We ran an optimally tuned hybrid (PBE-based) on (CH₃NH₃)₂HgCl₄ [Cmce] and found that its tuned share of exact exchange at short range is 41.9 % and its spread of the Wannier function that it's tuned on is 1.46 Å².